DFT results

At the r2SCAN+rVV10 on rescaled r2SCAN geometries level, P bound to the Ti vacancy in Ti2N (dititanium nitride) (P4_2/mnm, #136) (remark: not checked against measurements; the lowest interstitial has a host atom off its site, which may take a high barrier to reach; in the undisturbed crystal it would dissolve less, bind to vacancies more strongly and perhaps move faster) shows a log10 of the vacancy concentration per host atom required to trap 50% of the P at 100 °C of -20.0, a log10 of the vacancy concentration per host atom required to trap 50% of the P at 400 °C of -11.3 and a log10 of the vacancy concentration per host atom required to trap 50% of the P at 800 °C of -7.3.